DFT results

r²SCAN+rVV10 predicts that a Cl atom (in AlCl2; bonded to Al) of reacted AlCl3 (split into AlCl2 (on Ga and O) and Cl (on Ga)) on bare β-Ga2O3 (010) surface (θ = 0.73 nm⁻²) (remark: the surface is metastable, as it has a lower form; other products may be lower) has a Cl–Al bond length of 2.07 angstrom and a vertical distance above the highest heavy atom of the adsorbate-free surface of 2.8 angstrom.

r²SCAN+rVV10 gives a Cl atom (in AlCl2; bonded to Al) of the adsorbed product of the step O-H* + AlCl3 → O-AlCl2* + HCl on hydroxylated monoclinic ZrO2(001), with 7.5 bridging OH per nm² (coverage 0.93 per nm²) (remark: the product may have lower forms) a Cl–Al bond length of 2.15 angstrom and a vertical distance above the highest heavy atom of the adsorbate-free surface of 2.7 angstrom.